Computed values

InMnVH6 (space group P312)
functional: PBEsol+SOC
D(E) averaged from about 0.2 eV below to about 0.2 eV above EF: 0.233 states/eV per atom
max. atomic spin moment ms: 1.044 μ_B
maximum magnitude of the site-projected orbital moment: 0.008 μ_B

intermetallic ScAu4 (space group I4/m, #87)
functional: PBEsol+SOC
D(E) averaged from about 0.2 eV below to about 0.2 eV above EF: 0.285 states/eV per atom

intermetallic CuNi3Al4 (space group Cmmm, #65)
functional: r2SCAN-L
D(E) averaged from about 0.2 eV below to about 0.2 eV above EF: 0.323 states/eV per atom

TaTiSi (tantalum titanium silicide) (space group P-62m, #189)
functional: rev-vdW-DF2
D(E) averaged from about 0.2 eV below to about 0.2 eV above EF: 0.894 states/eV per atom

AuInSb (space group P3m1)
functional: HSEsol+SOC
D(E) averaged from about 0.2 eV below to about 0.2 eV above EF: 0.416 states/eV per atom
average Fermi velocity: 11.45 10⁵ m/s

intermetallic TiRh3 (space group Pm-3m, #221), uniaxial strain ∥ [111]: -1.5%
functional: HSE03
D(E) averaged from about 0.2 eV below to about 0.2 eV above EF: 0.646 states/eV per atom
average Fermi velocity: 5.293 10⁵ m/s
energy difference ΔE with respect to the unstrained lattice: 4.460 meV per atom
uniaxial stress (+ tensile, − compressive): -7.020 GPa

Ta2Mo2C3 (space group R3m)
functional: DFT-PBEsol
D(E) averaged from about 0.2 eV below to about 0.2 eV above EF: 0.452 states/eV per atom

intermetallic YZr2Au (space group P4mm, #99)
functional: SCAN
D(E) averaged from about 0.2 eV below to about 0.2 eV above EF: 0.966 states/eV per atom
average Fermi velocity: 2.453 10⁵ m/s

LiIrIn2 (space group Fm-3m)
functional: DFT (LDA)
D(E) averaged from about 0.2 eV below to about 0.2 eV above EF: 0.351 states/eV per atom
average Fermi velocity: 9.185 10⁵ m/s

intermetallic Ta2BeCo3 (space group R-3m, #166), cell parameters taken from Ta2BeNb3
functional: DFT-r2SCAN
D(E) averaged from about 0.2 eV below to about 0.2 eV above EF: 0.666 states/eV per atom
electron spin polarization in an energy window around EF: -22.56 %
max. atomic spin moment ms: 2.172 μ_B

intermetallic AlSc3Ru2 (space group P4/mmm, #123)
functional: DFT-HSE06
D(E) averaged from about 0.2 eV below to about 0.2 eV above EF: 0.373 states/eV per atom

Nb3B2 (niobium boride) (space group P4/mbm, #127)
functional: DFT-PBEsol
D(E) averaged from about 0.2 eV below to about 0.2 eV above EF: 0.291 states/eV per atom

HfSTe (space group P-6m2)
functional: r2SCAN+rVV10
D(E) averaged from about 0.2 eV below to about 0.2 eV above EF: 0.353 states/eV per atom

intermetallic Mg2PtCu (space group I4/mmm, #139), cell parameters taken from Mg2PtPd
functional: DFT-PBEsol
D(E) averaged from about 0.2 eV below to about 0.2 eV above EF: 0.344 states/eV per atom
average Fermi velocity: 9.323 10⁵ m/s
ħω_p (directional average): 7.541 eV
free-carrier plasma energy in the ab plane: 7.430 eV
c-axis unscreened plasma energy: 7.758 eV
directionally averaged resistivity–mean free path product: 8.861 10⁻¹⁶ Ω m²

intermetallic Ir3Zn (space group P4/mmm, #123)
functional: DFT-r2SCAN
D(E) averaged from about 0.2 eV below to about 0.2 eV above EF: 0.632 states/eV per atom
average Fermi velocity: 5.434 10⁵ m/s
ħω_p (directional average): 6.705 eV
free-carrier plasma energy in the ab plane: 7.193 eV
c-axis unscreened plasma energy: 5.603 eV
directionally averaged resistivity–mean free path product: 7.021 10⁻¹⁶ Ω m²

Cd2Ni3Si (space group R-3m)
functional: DFT-PBEsol
D(E) averaged from about 0.2 eV below to about 0.2 eV above EF: 0.403 states/eV per atom